## Mg5TiZn6 in Cmmm
DFT-r2SCAN results
formation energy: -0.09 eV/atom

## VCuAl in P4/nmm
DFT-r2SCAN results
remark: metallic, and in good metals electrons carry most of the heat
ratio of bulk to shear moduli (K/G): 1.88
longitudinal sound velocity v_L: 6.62 km/s
transverse speed of sound: 3.69 km/s
average sound velocity: 4.11 km/s
Debye temperature T_D: 518 K
minimum phonon thermal conductivity: 1.4 W/(m·K)